Calculated properties

Calculations on a Ga atom (bonded to 5 O; 3.71 Å from the defect) at interstitial H (charge +1; as a hydroxyl; nearest metals Ga at 2.5 Å, Zn at 2.6 Å, Zn at 2.7 Å, In at 2.7 Å and Zn at 3.1 Å) in amorphous InGaZnO$_4$ (a-InGaZnO$_4$) with HSE06 on r2SCAN geometries (remark: such values missed their lab check; a learned potential made the glass) yield a ⁷¹Ga quadrupole coupling constant (C_Q) of 16.9 MHz.
With HSE06 on r2SCAN geometries, we obtain for a Ga atom (bonded to 5 O at 1.85 to 2.15 Å) (the lower in coupling of 2 such) in amorphous Ga$_2$O$_3$ (a-Ga$_2$O$_3$) (defect-free, quenched sample 2) (remark: such values missed their lab check; a learned potential made the glass) a ⁷¹Ga quadrupole coupling constant (C_Q) of -21.8 MHz.
With DFT-r2SCAN, we obtain for a Ga atom (bonded to 4 O; 3.29 Å from the defect) at an O vacancy holding two H (charge 0; as two H on metals; the missing O was bonded to 1 In, 1 Ga and 2 Zn; nearest metals Zn at 1.7 Å, Ga at 1.9 Å, Zn at 2.3 Å, In at 2.4 Å and Zn at 3.5 Å) in amorphous 1:3:2 indium-gallium-zinc oxide (remark: such values missed their lab check; a learned potential made the glass) a ⁷¹Ga quadrupole coupling constant (C_Q) of 8.6 MHz and an EFG tensor asymmetry of 0.76.
Calculations on a Ga atom (bonded to 4 O; 3.79 Å from the defect) at an O vacancy holding one H (charge +1; as H on metal; the missing O was bonded to 1 In and 2 Ga; nearest metals Ga at 1.8 Å, In at 2.2 Å, Ga at 2.3 Å, Ga at 3.4 Å and Ga at 3.7 Å) in amorphous In-Ga oxide (In:Ga = 1:5) with HSE06 on r2SCAN geometries (remark: such values missed their lab check; a learned potential made the glass) yield a ⁷¹Ga quadrupole coupling constant (C_Q) of -22.7 MHz.
With HSE06 on r2SCAN geometries, we obtain for a Ga atom (bonded to 4 O; 2.53 Å from the defect) at interstitial H (charge -1; as H on metal; nearest metals In at 1.8 Å, Zn at 1.9 Å, In at 2.3 Å, Ga at 2.5 Å and Zn at 3.4 Å) in amorphous 5:1:3 indium-gallium-zinc oxide (remark: such values missed their lab check; a learned potential made the glass; usually not the lowest form at this charge) a ⁷¹Ga quadrupole coupling constant (C_Q) of 12.6 MHz.
With DFT-r2SCAN, we obtain for a Ga atom (bonded to 4 O; 3.37 Å from the defect) at an O vacancy (charge +2; the missing O was bonded to 2 In and 1 Zn; nearest metals In at 2.3 Å, In at 2.6 Å, Zn at 2.8 Å, Ga at 2.9 Å and Ga at 3.4 Å) in amorphous 3:2:1 indium-gallium-zinc oxide (remark: such values missed their lab check; a learned potential made the glass; the sign means little, as η is near 1) a ⁷¹Ga quadrupole coupling constant (C_Q) of 8.3 MHz and an EFG tensor asymmetry of 0.91.
With r2SCAN with semicore states, we obtain for a Ga atom (bonded to 4 O at 1.85 to 1.89 Å) in amorphous 1:1:2 indium-gallium-zinc oxide (defect-free, quenched sample 4) (remark: such values missed their lab check; a learned potential made the glass) a ⁷¹Ga quadrupole coupling constant (C_Q) of 8.2 MHz.
With DFT-r2SCAN, we obtain for a Ga atom (bonded to 4 O; 3.49 Å from the defect) at an O vacancy (charge 0; the missing O was bonded to 3 In and 1 Ga; nearest metals Ga at 1.8 Å, In at 2.0 Å, In at 2.4 Å, In at 2.5 Å and Ga at 3.5 Å) in amorphous 2:1:2 indium-gallium-zinc oxide (remark: such values missed their lab check; a learned potential made the glass) a ⁷¹Ga quadrupole coupling constant (C_Q) of -21.9 MHz and an EFG tensor asymmetry of 0.53.